* AuInPd2 (space group P4/mmm): LDA (remark: doubtful) mean Fermi velocity 5.377 10⁵ m/s
* ordered Hf0.25Zr0.75 (space group Pmm2): rVV10 (remark: doubtful) mean Fermi velocity 2.874 10⁵ m/s
* P3Sn (space group Pmm2), in the SnAs3 lattice: LDA (remark: doubtful) mean Fermi velocity 5.014 10⁵ m/s
* trigonal BaSi2 (space group P-3m1), -1.5% isotropic strain within the (11-20) plane: r2SCAN (remark: doubtful) mean Fermi velocity 5.708 10⁵ m/s, resistivity times mean free path, ρλ (mean over directions) 25.47 10⁻¹⁶ Ω m²